Calculated properties

With HSE06, we obtain for C10H13ClN2O4 in P21 a calculated minimum direct band gap of 3.63 eV and a bandgap calculated with spin–orbit coupling (SOC) of 3.59 eV.
Calculations on Mn in Im-3m with r²SCAN yield a mean Bader charge on manganese atoms of 0.00 e.